Simulation summary

CsCl-type RuAl, [001] axis strained uniaxially by -3.6%; r2SCAN+SOC; (ρλ)_ab 6.029 10⁻¹⁶ Ω m²; ρλ product along [001] 5.101 10⁻¹⁶ Ω m²; strain energy 14.74 meV atom⁻¹; uniaxial stress (+ tensile, − compressive) -10.04 GPa